DFT results

Within rev-vdW-DF2, a sheet of WAsBr (+2% biaxial strain in its plane) (remark: doubtful) is found to have a VBM depth below vacuum of 5.8 eV.
Within GGA-PBEsol, TiFe<sub>2</sub>Pd (No. 99) (remark: doubtful: it includes the strain energy of another functional's geometry) is found to have a ΔH<sub>f</sub> of -0.2 eV per atom.
Ga2AlSb2As (P3m1) was studied in PET-OMAD-S (machine-learned potential), where its ΔH<sub>f</sub> equals -0.2 eV per atom.
Within optB86b-vdW, Sc6GaN7 (R-3m) (remark: doubtful: it includes the strain energy of another functional's geometry) is found to have a ΔH<sub>f</sub> of -1.9 eV per atom.
Zn<sub>2</sub>SSe (No. 115) (+2.4% biaxial strain in the (110) plane) was studied in GGA-PBE, where its frequency of the lowest Γ-point optical mode (negative values denote imaginary frequencies) equals 78.07 1/cm.
Co<sub>3</sub>ZnF<sub>8</sub> (No. 10) (+3% uniaxial strain along [010]) was studied in GGA-PBEsol, where its max. atomic spin moment m<sub>s</sub> equals 2.629 Bohr magnetons.
Within GGA-PBEsol, YBaCuFeO<sub>5</sub> (No. 99) (-1.5% biaxial strain in the (001) plane) is found to have a computed E<sub>gap</sub> of 0.0 eV.
Within PET-OMat-S+D3(BJ) (machine-learned potential), In2SeS (R3m) is found to have an elastic modulus C<sub>44</sub> of 11.34 GPa.
Within r²SCAN, BaSrHf2O6 (P4/mmm) ([110] axis strained uniaxially by -1%) is found to have a mean atomic volume of 14 A^3/atom.
La<sub>2</sub>MnFeO<sub>6</sub> (No. 225) was studied in GGA-PBE, where its mean atomic volume equals 12 A^3/atom.
Within MACE-MPA-0 (machine-learned potential), Ba<sub>3</sub>SrO<sub>2</sub>I<sub>4</sub> (No. 8) (-3.6% uniaxial strain along [010], other dimensions held) is found to have an elastic strain energy of 7.676 meV atom⁻¹ and a tension-positive uniaxial stress of -1.976 GPa.
Within WC, Mg<sub>3</sub>O<sub>2</sub>Se (No. 164) is found to have an elastic modulus C<sub>44</sub> of 71.04 GPa, a ν<sub>VRH</sub> of 0.298, an isotropic aggregate V<sub>P</sub> of 6.660 km/s, a v<sub>t</sub> (polycrystal) of 3.572 km/s and a Debye temperature from elastic constants of 504.7 K.